With PBEsol, we obtain for Zr substituting for Ta in TaAl2 (space group Pnma) (1 in 8) a ΔE_sub of -0.66 eV.
With PET-MAD-S 1.6 (machine-learned potential), we obtain for Zr5AgSn3 (space group P63/mcm) a formation enthalpy of -0.55 eV atom⁻¹.
Calculations on Zr₂AgAl (space group I4/mmm, tetragonal) with mBEEF (remark: doubtful: it includes the strain energy of another functional's geometry) yield a formation enthalpy of -0.30 eV atom⁻¹.
Calculations on MoNi₂ (space group Cmcm, orthorhombic) with SevenNet-0 (machine-learned potential) (remark: without LO-TO splitting) yield a highest optical phonon frequency at Γ of 237 cm-1.
With r²SCAN, we obtain for a (010) slab of MgZn₂Te₃ (space group Cc, monoclinic) (film thickness 13.2 Å) a valence band maximum below the vacuum level of 5.58 eV.
With r²SCAN, we obtain for a (11-20) slab of MgRh₃In₂ (space group P-3m1, trigonal) (film thickness 8.9 Å) a surface formation energy of 1.63 J/m2.
Calculations on BaHfS3 (space group R-3c) with PBEsol yield a computed maximum gap around the Fermi energy of 1.020 eV and a computed ε(lowest unoccupied) − ε(highest occupied) of 1.020 eV.
With BLYP, we obtain for the (100) surface of Ni3Fe (space group P4/nmm) (6.1 Å film) a work function of 3.85 eV.
Calculations on the (11-20) surface of Zr2Ti2CN3 (space group R3m) (4.7 Å film) with WC yield a work function of 2.97 eV.
Calculations on molybdenum-site iron (site 1 of 3) in WMo₃SSe₇ (space group Pm, monoclinic) (site fraction 1/12) with evGW@r²SCAN (remark: doubtful) yield a computed maximum gap around the Fermi energy of 0.759 eV and a computed ε(lowest unoccupied) − ε(highest occupied) of 0.759 eV.
With PBEsol, we obtain for Ni substituting for Al in YScPt4Al2 (space group P-6m2) (1 in 8) (remark: doubtful) a ΔE_sub of 1.89 eV.
Calculations on LaGaTeS (space group Pm, monoclinic) with r²SCAN yield a density of 5.769 g/cc, a mean nearest-neighbor separation of 2.745 Å, a cell parameter a of 6.115 Å, a b-axis lattice constant of 4.335 Å, a unit-cell edge length c of 7.999 Å and a lattice parameter β (conventional cell) of 90.01 deg.